At the DFT-r2SCAN level, the MgSb2S4(001) surface (Pnma, #62) shows an ionization potential (IP) of 6.17 eV.
At the DFT-r2SCAN level, Zr4Fe6AlSi (P-3m1, #164) shows a D_calc of 6.99 g/cm3, an energy relative to competing phases of -1 meV/atom, an E_coh per atom of 5.30 eV atom⁻¹ and an electronic density of states at the Fermi level N(E_F) of 0.48 per eV per atom.
At the DFT-HSE06 level, CsLaTh2O6 (P21/m, #11) shows a net spin moment of 0.00 μB per atom.
According to DFT-r2SCAN, the Ta2Au6Al(100) surface (Fmmm, #69) has a surface energy γ of 1.21 J m⁻².
At the the study of adsorption in BEEF-vdW (on RPBE's structures) level, the W2Os3Ir3(001) surface (P21/m, #11) (slab: large) shows a standard deviation of the nitrogen adsorption energy over the BEEF-vdW ensemble of 0.26 eV, a standard deviation of the oxygen adsorption energy over the BEEF-vdW ensemble of 0.16 eV and a BEEF-vdW ensemble standard deviation of E_ads(N) − E_ads(O) of 0.29 eV.
According to r²SCAN+rVV10, SrTh3RuS3 (P4/mmm) has a surface energy γ of the lowest-energy face in its most stable termination of 0.63 J m⁻² and a work function Φ for the most stable facet and termination of 1.53 eV.
According to derived from HSE06, and from the study of self-trapping (r²SCAN, with the carrier's self-interaction removed), with any spin-orbit correction, Cu4Mo5O17 (P-1, #2) has a calculated band gap (including any spin-orbit correction) minus the self-trapped hole level depth of 1.79 eV.
According to r²SCAN+rVV10, Hf5Sn7O24 (P1) has a cell volume per atom of 11.9 Å3/atom.
According to DD-r²SCANH with spin-orbit coupling, BaSr2CuSbTe2 (P63/mmc) has a calculated electronic band gap of 1.04 eV.
At the DFT-r2SCAN level, CaSiTeO6 (P-6c2) shows a cell volume per atom of 11.9 Å3/atom.
At the DFT-r2SCAN level, Ca3Zn3Sb4 (I-43d, #220) shows a formation energy from the elements of -0.70 eV atom⁻¹.
At the r²SCAN+rVV10 level, the In4SbAsP2(210) surface (Pc, #7) shows a surface energy γ of 0.63 J m⁻².
According to DFT-HSE06, Cs2H(NH2) (Pnna, #52) has a net spin moment of 0.00 μB per atom.
According to DFT-r2SCAN, ZrTaN (P4/nmm, #129) has a compression modulus of 225 GPa.
At the DFT-r2SCAN level, Th3SnO7 (P4/nmm, #129) shows an electronic part of the relative permittivity at the r²SCAN level of 4.97.
According to DFT-r2SCAN, TmAuS2 (Pnma, #62) has a modulus of elasticity in shear of 19 GPa and a Young's modulus of 51 GPa.
According to DFT-r2SCAN, SrGeN2 (Pbca) has a calculated minimum direct band gap of 3.24 eV.
At the DFT-r2SCAN level, NaNbN2 (R-3m, #166) shows a modulus of elasticity in shear of 103 GPa and a Young's modulus of 249 GPa.
At the r²SCAN+rVV10 level, orthorhombic ZnGeN2 (Pna21) shows a formation energy from the elements of -0.40 eV atom⁻¹.
At the r²SCAN+U level, a neutral O vacancy in BaLaCuTiO6 (P4/mmm) (O-rich) shows an E_form of -0.04 eV.
According to DFT-r2SCAN, Sr2MgGeO5 (Ima2) has a net spin moment of 0.00 μB per atom.
At the RPA, on RPBE's structures level, the TiSiS(001) surface (P4/nmm, #129) (sites: 1) shows a ΔE_H* (RPA) of 0.47 eV.
At the DFT-r2SCAN level, the CdMnSn2O7(101) surface (Cmcm, #63) (remark: the crystal distorts in a learned potential) shows an ionisation energy I at the semilocal level of 7.15 eV and an electron affinity (semilocal DFT) of 5.61 eV.
According to r²SCAN+rVV10, Y2C3Te (C2/m, #12) has a calculated minimum direct band gap of 0.99 eV.
According to r²SCAN+U, CaMnAlO4 (Pnma, #62) has a cell volume per atom of 10.1 Å3/atom.
At the DFT-r2SCAN level, CsY2Sc2GeS4 (R-3m, #166) shows a formation energy from the elements of -1.91 eV atom⁻¹.
At the r²SCAN, against HSE06's band edges level, H at an interstitial site in TlYTeSe (R3m, #160) shows a donor ionization energy of 1.37 eV, an acceptor transition level relative to the valence band maximum of 0.14 eV, a depth of the defect's deepest level from the nearer band edge of 0.14 eV and a H⁺ interstitial formation energy at the top of the valence band (chemical potential from H2 gas) of 1.64 eV.
According to DFT-r2SCAN, Zr16N17 (R-3m, #166) has a D_calc of 7.03 g/cm3, an energy relative to competing phases of 47 meV/atom, an E_coh per atom of 7.10 eV atom⁻¹ and an electronic density of states at the Fermi level N(E_F) of 0.28 per eV per atom.
According to RPBE, the Zr6C5N(131) surface (C2/m, #12) has a N adsorption energy (RPBE) of -0.27 eV.
At the DFT-HSE06 level, Hf2Ti9SbO24 (P2, #3) shows a calculated electronic band gap of 2.12 eV.
According to G0W0@r²SCAN, K2LiVO4 (C2/m, #12) has a minimum direct gap from r²SCAN-based G₀W₀ of 7.07 eV and a ΔE_g (direct minus fundamental, G0W0 from r²SCAN) of 0.06 eV.
At the DFT-HSE06 level, HfB4O8 (C2/c) shows a cell volume per atom of 8.1 Å3/atom.